compound & symmetry & system & theory & WF [eV] \\
\hline
TaTe$_{5}$ & Cmcm, orthorhombic & (041) face & r2SCAN+D4 & 4.36 \\